Computed values

With BEEF-vdW on rescaled rev-vdW-DF2 geometries, we obtain for an interstitial O atom beneath the Ru(10-11) surface (the most weakly bound atom of an adsorbed layer of 4.5 O atoms/nm² (3 per cell), with the others left on the surface, most stable site up to 2.15 Å deep) (remark: the same calculation in rev-vdW-DF2 missed its lab check on pure metals) an energy with respect to surface-adsorbed O of 2.66 eV.

With RPBE on rescaled rev-vdW-DF2 geometries, we obtain for subsurface interstitial O under the Mo/Si-terminated tetragonal MoSi2(110) surface (the most weakly bound atom of an adsorbed layer of 9.3 O atoms/nm² (5 per cell), with the others left on the surface, most stable site 2.15 to 4.3 Å deep) (remark: the same calculation in rev-vdW-DF2 missed its lab check on pure metals) an energy with respect to surface-adsorbed O of 3.20 eV.